At the LDA (VWN) level, Ba2CdO6Te [R-3] shows an electron effective mass of 0.26 m_e. According to r2SCAN+D3(BJ)-ATM, pyrochlore lutetium titanate (biaxial ε∥ = +1%, (001) plane) has an energy relative to the unstrained cell of 2.955 meV/atom and a mean in-plane stress, positive in tension of 4.140 GPa.